Calculated properties

1. H-LaBO3 (space group P21/m), (010) surface, 7.7 Å film: LDA computed electronic band gap 3.62 eV
2. ordered Ge0.5Si2.5N4 (space group I-4), bismuth dopant on a silicon site (Bi_Si) (site 2 of 2), 1 of 20 replaced: PBE+D3 total spin magnetic moment of the cell 1 μ_B, maximum spin magnetic moment on a single atom 0.132 μ_B